| compound | space group | case | functional | lowest optical phonon frequency at Γ (imaginary shown as negative) [cm-1] |
|---|---|---|---|---|
| CTe2 | Pbcn | at 1.5 GPa | rVV10 | 15.93 |